DFT results

| crystal | space group | theory | formation energy from the elements [eV/atom] |
|---|---|---|---|
| Sc₅Sb₄S | I4/m | r2SCAN | -1.28 |
| palladium silver telluride Pd₆Ag₃Te | P2₁/m | r2SCAN | -0.15 |
| In₂Sb₂Te₅ | P3̄m1 | r2SCAN+rVV10 | -0.21 |
| Tb₂Co₂In intermetallic | Cmmm | r2SCAN | -0.35 |